Computed values

clean (110)-oriented molybdenum surface, one impact of a neutral 15 eV Ar atom, incident along the normal, aimed at a point 0.1 Å from the middle of the widest gap between the top atoms, on a line that passes 1.56 Å from Mo at the top and 1.72 Å from Mo at the top, slab at 0 K, at the moment of the greatest force on the projectile
functional: DFT-r2SCAN
remark: not checked against measurements; one trajectory, not a mean
P.E. w.r.t. the resting slab and a non-interacting projectile: 10.32 eV

the gas-phase ion-pair formation e⁻ + MoO2Cl2(OMe2) → MoO2Cl2⁻ + Me2O⁺ + e⁻
functional: ωB97M-V//ωB97X-D3(BJ)
remark: not checked against measurements
0 K thermochemical limit for the reaction: 7.43 eV

antipolar Pbca HfO2 (100) slab in vacuum (6 cation layers), orientation given for a 10.0 × 5.2 × 5.0 Å bulk cell, each surface carrying 1 adsorbed HF per 26 Å²
functional: LDA on r²SCAN+rVV10 geometries
remark: not checked against measurements; sensitive to the arrangement of H
absolute vacuum-level difference between the two surfaces: 0.00 eV

gas-phase ion-pair formation e⁻ + GaMe3(OMe2) → GaMe2(OMe2)⁺ + CH3⁻ + e⁻
functional: r²SCAN-D4//ωB97X-D3(BJ)
remark: not checked against measurements
0 K thermochemical limit for the reaction: 8.15 eV

Al(110) slab, initially bare, with N surface coverage of 8.9 atoms per square nanometre, simulation cell with a 0.90 nm² cross-section parallel to the surface
functional: r²SCAN+rVV10
remark: a rebuilt layer, which a real surface needn't reach; from a provisional projection
pre-modification mean ICOHP of intact back bonds to Al for lifted surface Al coordinated by 2 added N: -1.84 eV
ICOHP averaged over the remaining back bonds to Al after the modification step, for a lifted surface Al bonded to 2 of the added N atoms: -1.61 eV

a-InGaZnO4 at a low density of 5.24 g/cm³, Zn atom (bonded to 4 O; 3.74 Å from the defect) at an O vacancy (charge 0; the missing O was bonded to 1 In, 2 Ga and 1 Zn; nearest metals Zn at 1.7 Å, Ga at 1.8 Å, Ga at 1.9 Å, In at 2.5 Å and Zn at 3.7 Å)
functional: DFT-r2SCAN
remark: such values missed their lab check; a learned potential made the glass
⁶⁷Zn quadrupolar coupling constant C_Q: 22.8 MHz
quadrupolar asymmetry: 0.47

amorphous SiO2 surface bearing 4.1 OH groups per nm², reaction [C2H5O]* + MoO2Cl2 → Cl* + [C2H5O]MoO2Cl at a full inhibitor layer of ethanol (bound by EtOH + OH* → C2H5O* + H2O; 3.4 per nm²), cell footprint 1.45 nm²
functional: HSE06-D3(BJ)//r²SCAN+rVV10
remark: not checked against measurements; an unconfirmed saddle; one patch of a glass that a learned potential made; the slab has a lower form
transition-state energy relative to the separated reactants: 0.57 eV
reaction barrier from the adsorbed state: 1.27 eV

amorphous In-Ga-Zn-O (In:Ga:Zn = 4:2:3), Zn atom (bonded to 4 O; 3.22 Å from the defect) at an O vacancy holding one H (charge +1; as H on metal; the missing O was bonded to 3 In and 1 Zn; nearest metals In at 2.1 Å, In at 2.3 Å, Zn at 2.3 Å, In at 2.4 Å and Zn at 3.2 Å)
functional: HSE06 on r²SCAN geometries
remark: such values missed their lab check; a learned potential made the glass
⁶⁷Zn quadrupolar coupling constant C_Q: 14.8 MHz